wurtzite AlN (P63mc), B on Al's site next to Y on Al's site, charge -1, spin 1/2, about Cs symmetry, nucleus: N with 1 B at 1.52 Å, 2 Al at 1.86 Å and 1 Y at 2.17 Å, 1.52 Å from the atom with the most spin / r2SCAN on HSE06 geometries (remark: the sign means little, as η is near 1) / quadrupole coupling eQVzz/h of ¹⁴N 1.51 MHz